DFT results

bare Cu(111), reaction Ru(EtCp)2 → C14H17Ru* + H* (by C-H scission; Ru(EtCp)2 = bis(ethylcyclopentadienyl)ruthenium) at a full inhibitor layer of 1,3-dimethylimidazol-2-ylidene (bound by IMe → C5H7N2* + ½ H2; 3.4 per nm²), 1.48 nm² cell by optB88-vdW//r²SCAN+rVV10 (remark: not checked against measurements; the inhibitors move aside, over an unknown barrier) -> energy of the adsorbed products relative to the separated reactants 1.46 eV
bare Ru(0001) slab, reaction HfCp2Cl2 → Hf(C5H5)2Cl* + Cl* (HfCp2Cl2 = dichlorobis(cyclopentadienyl)hafnium) at a full inhibitor layer of (dimethylamino)trimethylsilane (bound by SiMe3(NMe2) → SiC5H14N* + ½ H2; 1.9 per nm²), 1.57 nm² cell by rev-vdW-DF2//r²SCAN+rVV10 (remark: not checked against measurements; a product has no bond to the surface, and might desorb; other bonds change too; the inhibitors move aside, over an unknown barrier) -> energy of the adsorbed products relative to the separated reactants 0.04 eV
reaction Co(cyclo[CCHCHCHCH])(Cp)* → Co(Cp)* + cyclo[CCHCHCHCH]* on Al/Co-terminated CoAl(110) by r²SCAN+rVV10//rev-vdW-DF2 (remark: this method puts whole depositions too far uphill; the energy of spin polarization is rev-vdW-DF2's; the slab's lower magnetic state isn't used) -> Δ_rE for separately adsorbed species 0.59 eV
NH3* → NH2* + H* on Mo(110) precovered with 8.9 Cl/nm², 1.12 nm² cell by r²SCAN+rVV10//rev-vdW-DF2 (remark: not checked against measurements; the layer rearranges into a higher form than its reference, and a lower one may exist) -> Δ_rE for separately adsorbed species -0.02 eV
AlH(CH3)Cl(ads) → AlHCl(ads) + CH3(ads) on Al-terminated theta-CuAl2(001) by rev-vdW-DF2 (remark: this method puts whole depositions too far uphill) -> Δ_rE for separately adsorbed species 0.26 eV
Si(100)-(2×1) with two H per dimer, one on each dimer atom, reaction Si-H* + MoCl5 → Si-Cl* + MoHCl4 at a full inhibitor layer of butylphosphonic acid (bound by BuPO3H2 + H* → PC4H10O3* + H2; 5.1 per nm²), less one molecule per cell,, 1.18 nm² cell by optB88-vdW//r²SCAN+rVV10 (remark: not checked against measurements) -> energy of the adsorbed products relative to the separated reactants -0.42 eV, reaction energy including product desorption, relative to the separated reactants 0.59 eV
Nb(110) with 0.8 Br per nm² on its terrace, etch step *NbBr4 + *Br → NbBr5(g) (the Nb is an adatom, and takes Br from the terrace), 1.23 nm² cell by rev-vdW-DF2//r²SCAN+rVV10 (remark: not checked against measurements) -> reaction energy including product desorption 7.58 eV
the reaction HCOOH* + F* → HCOO* + HF* on Rh(111) by r²SCAN+rVV10//rev-vdW-DF2 (remark: not checked against measurements; the slab's lower magnetic state isn't used) -> Δ_rE for separately adsorbed species -0.32 eV
NH2/NH-terminated β-Si3N4(0001) (6.0 and 6.0 nm⁻², respectively), reaction N-SiH2(NEt2)* + NH2 → N-SiH(NEt2)* + NH3 (hydrogen abstraction by a radical; following N-H* + SiH2(NEt2)2 → N-SiH2(NEt2)* + HNEt2; the grafted Si is bonded to one NH of the surface), 1.50 nm² cell by rev-vdW-DF2//r²SCAN+rVV10 (remark: not checked against measurements) -> energy of reaction ΔE_r (reactants and products both separated) -1.00 eV, energy change on going from infinitely separated reactants to surface-bound products, before any desorb -1.33 eV, desorption energy of the gaseous byproduct 0.33 eV
amorphous TiO2 surface with an OH density of 4.1 nm⁻², reaction C4H12NOSi* + H* → C4H13NOSi at a full inhibitor layer of bis(dimethylamino)dimethylsilane (bound by SiMe2(NMe2)2 + H* → SiC4H12N* + C2H7N; 2.0 per nm²), 1.46 nm² cell by optB88-vdW//r²SCAN+rVV10 (remark: r2SCAN+rVV10 missed its lab check on layers' densities and losses; one patch of a glass that a learned potential made) -> energy change of reaction, with the products still adsorbed 0.05 eV, ΔE_rxn to the separated products 1.60 eV, desorption energy E_des of the gas-phase product 1.55 eV
amorphous HfO2 surface with an OH density of 6.7 nm⁻², reaction [C5H7O2]* + Hf(NEtMe)4 → NEtMe* + [C5H7O2]Hf(NEtMe)3* (Hf(NEtMe)4 = tetrakis(ethylmethylamido)hafnium) at a full inhibitor layer of acetylacetone (enol) (bound by Hacac + OH* → C5H7O2* + H2O; 3.3 per nm²), 1.19 nm² cell by ωB97M-V//r²SCAN+rVV10 (remark: not checked against measurements; a product has no bond to the surface, and might desorb; one patch of a glass that a learned potential made) -> energy of the adsorbed products relative to the separated reactants -0.63 eV
amorphous SiO2 surface with an OH density of 4.1 nm⁻², reaction O-[C3H9Si]* + MoCl5 → O-MoCl4* + [C3H9Si]Cl at a full inhibitor layer of (dimethylamino)trimethylsilane (bound by SiMe3(NMe2) + H* → SiC3H9* + C2H7N; 2.8 per nm²), less one molecule per cell,, 1.45 nm² cell by HSE06-D3(BJ)//r²SCAN+rVV10 (remark: not checked against measurements; one patch of a glass that a learned potential made; the slab has a lower form) -> energy of the adsorbed products relative to the separated reactants -0.42 eV, reaction energy including product desorption, relative to the separated reactants -0.10 eV
SiF2CH3(ads) → SiFCH3(ads) + F(ads) on Si-terminated RhSi(011) (MnP type, axes b < a < c) by r²SCAN+rVV10//rev-vdW-DF2 (remark: not checked against measurements) -> Δ_rE for separately adsorbed species -0.43 eV
surface reaction of acac ligands with adsorbed NH3 to adsorbed Hacac and NH2 on Ir(211), Hacac: acetylacetone (enol), acac: acetylacetonate by optB88-vdW//rev-vdW-DF2 (remark: not checked against measurements) -> Δ_rE for separately adsorbed species 0.01 eV
conversion of Si2H6* and Cl* into SiH3SiH2* and HCl* over the silicon-terminated (10-11) facet of hexagonal MoSi2 by r²SCAN+rVV10//rev-vdW-DF2 (remark: not checked against measurements; a bond is so stretched that an adsorbate may be little more than its pieces) -> Δ_rE for separately adsorbed species 0.32 eV
surface reaction CH3C* + O* ⟶ CH2C* + OH* on the Co(0001) slab by RPBE//rev-vdW-DF2 (remark: not checked against measurements) -> Δ_rE for separately adsorbed species 0.58 eV
the reaction CH2CCHC(CH2)O* → CH2CCHCCH2* + O* on Si-terminated PtSi(011) (axes b < a < c) by rev-vdW-DF2 (remark: not checked against measurements; the surface itself rearranges) -> Δ_rE for separately adsorbed species 0.40 eV
bare W(110) slab, reaction MoO2(acac)2 → MoO2(acac)* + acac* (MoO2(acac)2 = bis(acetylacetonato)dioxomolybdenum), 1.48 nm² cell by r²SCAN+rVV10 (remark: not checked against measurements; other bonds change too) -> ΔE_r for forming the adsorbed products from the non-interacting reactants, with the surface annealed -6.48 eV
the reaction SiCl2OH* → SiClOH* + Cl* on Si-terminated Mo3Si(110) by rev-vdW-DF2 (remark: not checked against measurements) -> Δ_rE for separately adsorbed species 0.15 eV
dissociation of adsorbed CH2NH2 into adsorbed CH2NH and H on Ni(111) by rev-vdW-DF2 (remark: not checked against measurements) -> Δ_rE for separately adsorbed species 0.00 eV
the reaction Al(C2H5)2(EtCp)* → Al(C2H5)2* + (EtCp)* on Al/Ir-terminated IrAl(110) by rev-vdW-DF2 (remark: this method puts whole depositions too far uphill) -> Δ_rE for separately adsorbed species 0.12 eV
native oxide of tungsten, modeled as amorphous WO3 with 4.1 OH per nm², reaction Hf(NMe2)4 → HfC8H24N4(H2)* (in which the surface's O-H bond parts, with what it took from the surface in brackets; Hf(NMe2)4 = tetrakis(dimethylamido)hafnium), 1.46 nm² cell by r²SCAN+rVV10 (remark: not checked against measurements; one patch of a glass that a learned potential made) -> energy of the adsorbed products relative to the separated reactants -3.50 eV
otherwise clean Si(001)-2×1 with one C atom at the nearest like top-layer site not bonded to the site, reaction BH2* → BH* + H* (decomposition of an adsorbed fragment; the group's H moves to a surface Si atom that is three or more bonds from its site, and its B atom bonds to a surface Si atom that is bonded to its site) at the two atoms of one dimer (Si-BH2 and Si-H), 2.36 nm² cell by rev-vdW-DF2//r²SCAN+rVV10 (remark: not checked against measurements; the reference surface relaxed to a lower form; the surface rearranged as it relaxed) -> reaction energy 0.45 eV, reaction energy to the product at the most stable site found -0.66 eV
amorphous Al2O3 surface with an OH density of 7.2 nm⁻², reaction [C2H5O]* + Mo(cht)(CO)3 → [C2H5O]Mo(cht)(CO)2* + CO (Mo(cht)(CO)3 = tricarbonyl(cycloheptatriene)molybdenum) at a full inhibitor layer of ethanol (bound by EtOH + OH* → C2H5O* + H2O; 5.4 per nm²), less one molecule per cell,, 1.11 nm² cell by HSE06-D3(BJ)//r²SCAN+rVV10 (remark: not checked against measurements; one patch of a glass that a learned potential made; the slab has a lower form) -> energy of the adsorbed products relative to the separated reactants 0.29 eV, reaction energy including product desorption, relative to the separated reactants 0.31 eV